Compound	Case	Functional	Remark	q_Bader of the reacting Ru atom at the transition state [e]	q_Bader of the reacting O atom at the transition state [e]	q_Bader of the reacting Hf atom at the transition state [e]	q_Bader of the reacting N atom at the transition state [e]
clean Ru(0001)	reaction [C6H5O]* + Hf(NMe2)4 → NMe2* + [C6H5O]Hf(NMe2)3* (Hf(NMe2)4 = tetrakis(dimethylamido)hafnium) at a full inhibitor layer of phenol (bound by phenol → C6H5O* + ½ H2; 2.5 per nm²), 1.57 nm² cell	r²SCAN+rVV10	an unconfirmed saddle	0.21	-1.23	2.44	-1.08